At the DFT-PBEsol level, a neutral vacant Ga site (VGa) (site 1 of 2) in AlGa$_{3}$P$_{2}$Sb$_{2}$ (Cmm2, orthorhombic) (pure-element reservoirs, 32-atom supercell) shows an E$_{form}$ of 2.26 eV.
At the optB88-vdW level, a (100) slab of Mg$_{2}$Pd$_{3}$Pt (Cmmm, orthorhombic) (4.0 Å thick film) shows a vacuum work function of 4.69 eV.
At the DFT-HSE06 level, a neutral vacant In site (VIn) (site 1 of 3) in AlInPSb (Pmm2, orthorhombic) (periodic cell with 24 atoms) shows a calculated HOMO-LUMO gap of 0.000 eV.
According to PET-OMat-S (machine-learned potential), Ag$_{3}$Cu$_{3}$Ti$_{4}$ (Amm2, orthorhombic) (remark: not the ground state) has an enthalpy of formation of 0.05 eV/atom.